Simulation summary

O-site N in amorphous In-Zn mixed oxide ([In]:[Zn] = 5:1), at an O site originally bonded to Zn at 1.86 Å, Zn at 1.98 Å, In at 2.04 Å, Fermi level at the conduction band minimum, against ½N2 and ½O2 by HISS (remark: a learned potential made the glass; not checked against measurements, and a related check on crystals missed; a single hole may be bound too weakly; one site in one model) => E^f (q = 0) 4.40 eV
α-cristobalite SiO2(101) with 4.9 single silanols per nm², band of the bend of OH bonded to Si (the higher in wavenumber of 2 such; one mode per cell) at the reacting site after the step O-HfCl3* + NH3 → O-HfCl2(NH2)* + HCl (earlier: HfCl4 binds at O-H and loses Cl as HCl), 1.6 nm² cell by DFT (PBEsol) (remark: such values missed their lab check in r2SCAN+rVV10; the product may have lower forms) => harmonic vibrational wavenumber ν̃ 1192 cm-1
Sc-doped tetragonal (P42/nmc) HfO2 with Sc on 6.25% of cation sites and compensating vacancies on 1.56% of O sites, clamped to the polar phase's (111) plane at 0% biaxial strain, in its own lowest orientation, one quasi-random Hf30Sc2O63 cell by r2SCAN+rVV10 (remark: the tetragonal cell is distorted, and is tetragonal only on average) => mass per unit volume 10.070 g/cm3, effective infrared-active mode frequency 251 cm-1
the gas-phase abstraction IrCl(CO)3 + H → Ir(CO)3 + HCl by PW6B95-D3(BJ)//ωB97X-D3(BJ) (remark: the same calculation in ωB97M-V missed its lab check on transition metals' reaction enthalpies; strong spin-orbit coupling is left out) => 298 K reaction enthalpy -45.6 kJ mol⁻¹
TaC (Fm-3m), zinc diffusion by exchange with a vacancy, on C's site, paired with a vacancy of C by DFT (r2SCAN) => QTAIM charge of Zn in the ground-state configuration -0.95 e, magnetic moment of Zn in the lowest-energy state 0.0 μ_B, relaxation volume Ω_rel of the lowest-energy state 7.6 Å³, d_min(Zn-Ta) in the lowest-energy configuration 2.39 angstrom
Al2La (Fd-3m), La on Al's site paired with interstitial Al, lowest such form found by DFT (r2SCAN) => relaxation volume V_rel calculated with a supercell of 96 lattice sites 59.6 Å³
aqueous conversion of [TiO(NH3)(H2O)4]²⁺ (octahedral, singlet) to [TiO(NH3)(H2O)5]²⁺ (pentagonal bipyramidal, singlet), balanced by liquid water by ωB97M-V/SMD//B3LYP-D4 with no outer waters (remark: not checked against measurements) => standard-state Gibbs free energy change (25 °C) 30.2 kJ mol⁻¹
CdTe (F-43m), intrinsic stacking fault on (111), under 3% compressive strain along the plane's normal, counting the work against that constant stress by DFT (r2SCAN) (remark: not checked against measurements) => planar fault energy 13.8 mJ/m²
N-doped Pca2₁ HfO2 with N substituting on 3.12% of the anion sublattice and compensating O vacancies on 1.56% of O sites, stress-free, Hf32O61N2 cell, single domain, axis 1 the long one and 3 along the polarization as counted from fluorite by DFT (r2SCAN) (remark: not checked against measurements) => elastic tensor component C11 392 GPa, elastic tensor component C22 411 GPa, elastic tensor component C33 418 GPa, elastic tensor component C23 136 GPa, elastic tensor component C13 115 GPa, elastic tensor component C12 150 GPa
perovskite GdScO3, (001) film at -3% biaxial strain, space group P21/m by DFT (PBEsol) (remark: not checked against measurements) => lowest Γ-point optical phonon frequency (20-atom cell, no LO-TO splitting) 71 cm-1, ω_max(Γ) (optical modes, 20-atom cell, no LO-TO splitting) 697 cm-1
α-Al2O3, Cu(Al) defect, charge 0, spin 1, about C3 symmetry, nucleus: Cu with 6 O at 1.93 to 2.00 Å, part of the defect and with the most spin by hybrid DFT (HSE06) (remark: transition-metal guests' couplings missed their lab check; the orbital term is left out, and may be large) => axial hyperfine parameter b of copper-63 (A∥ = a_iso + 2b) -4.96 MHz
β-Si3N4(0001) with 6.0 F and 6.0 NH per nm², after adsorbing 2.7 HF per nm², 1.50 nm² cell by r2SCAN+rVV10 (remark: a rebuilt layer, which a real surface needn't reach; from a provisional projection) => mean ICOHP in the starting surface of the silicon–nitrogen back bonds that remain intact, surface Si subsequently bonded to 1 added F -8.06 eV, ⟨ICOHP⟩ of intact Si–N backbonds, after modification, surface Si with 1 added F -8.34 eV
dissociative ionization of gas-phase AlH(OH2) by electron impact to give Al(OH2)⁺ + H + 2e⁻ by r2SCAN-D4//ωB97X-D3(BJ) (remark: not checked against measurements; a structure keeps a stray imaginary mode) => thermodynamic energy threshold E_thr at 0 K 8.23 eV
zinc blende GaN with Mg on 12.5% of the cation sites and Hf on 12.5% of the cation sites, stress-free, one quasi-random Ga36Mg6Hf6N48 cell by r2SCAN+rVV10 (remark: not checked against measurements) => total energy relative to the wurtzite structure 15.9 meV per formula unit
the gas-phase dissociative ionization e⁻ + ZnH(OtBu) → Zn(OtBu)⁺ + H + 2 e⁻ by B2GP-PLYP-D3(BJ)//ωB97X-D3(BJ) (remark: not checked against measurements) => thermodynamic energy threshold E_thr at 0 K 11.34 eV
Be + Br system (two neutral atoms in free space), lowest electronic state found, relative to the separate atoms by scalar-relativistic LDA (remark: not checked against measurements) => pair interaction energy at an interatomic distance of 0.8 Å 75.23 eV, pair interaction energy at an interatomic distance of 0.9 Å 49.23 eV, pair interaction energy at an interatomic distance of 1 Å 31.54 eV, pair interaction energy at an interatomic distance of 1.1 Å 19.22 eV, pair interaction energy at an interatomic distance of 1.2 Å 10.73 eV, pair interaction energy at an interatomic distance of 1.3 Å 5.021 eV
reaction Ru(C2H5)* + O* → Ru(CH3CH)* + OH* on the Ru(10-15) surface by r2SCAN+rVV10//rev-vdW-DF2 (remark: the same calculation in rev-vdW-DF2 missed its lab check) => E_act vs. separately adsorbed reactants 1.25 eV
the reaction MoH2Cp2* + H* → MoHCp2* + H2* on Mo(110) precovered with 11.4 H per nm², 1.75 nm² cell by r2SCAN+rVV10//rev-vdW-DF2 (remark: the same calculation in rev-vdW-DF2 missed its lab check on clean surfaces' barriers; an adsorbed state may be short-lived; the barrier may be far too high, as the path may not begin at the reactant's lowest pose) => E_act vs. separately adsorbed reactants 3.37 eV
HfO2 (Pca21), Gd(Hf) defect by hybrid DFT (HSE06) (remark: not checked against measurements) => highest stable charge state 1 e, lower limit of the stable charge states -1 e
tetragonal (P42/nmc) ZrO2, clamped to the polar phase's (011) plane at -2% biaxial strain, in its own lowest orientation by DFT (r2SCAN) (remark: not checked against measurements) => shortest pseudocubic lattice parameter 5.076 angstrom, intermediate pseudocubic lattice parameter 5.076 angstrom, longest edge of the pseudocubic cell 5.180 angstrom
zinc blende BP (F-43m), As(B) defect, charge +2 by r2SCAN + T-matrix (remark: not checked against measurements) => resonance frequency for phonon scattering 5.0 THz
Nb(N(CH3)2)4* → Nb(N(CH3)2)3* + N(CH3)2* on the Si-terminated NbSi2(10-12) surface by harmonic transition-state theory on rev-vdW-DF2 (remark: this method missed its lab check on barriers) => log10 of the rate constant of the forward reaction in s⁻¹ at 200 °C 9.6, log10 of the rate constant of the forward reaction in s⁻¹ at 300 °C 10.2, log10 of the rate constant of the forward reaction in s⁻¹ at 400 °C 10.6, log10 of the reverse reaction rate per site in s⁻¹ at unit coverages and 300 °C -8.6
In-Zn-O in the amorphous phase (In:Zn at. ratio 1:1), In atom (bonded to 6 O at 2.09 to 2.33 Å), defect-free, quenched sample 4 by r2SCAN with semicore states (remark: such values missed their lab check, which had only other elements; a learned potential made the glass) => C_Q(¹¹⁵In) -260 MHz
an adatom of O on free-standing monolayer 2H-WTe2 by dielectric-dependent range-separated hybrid r2SCAN (remark: the defect holds the carrier little better than the perfect sheet does; the same atoms are lower as another defect; such values missed their lab check) => acceptor level (0/1-) above E_v 1.79 eV, acceptor level (0/1-) below E_c 0.11 eV, absolute (0/-1) transition level (vacuum level = 0) -3.41 eV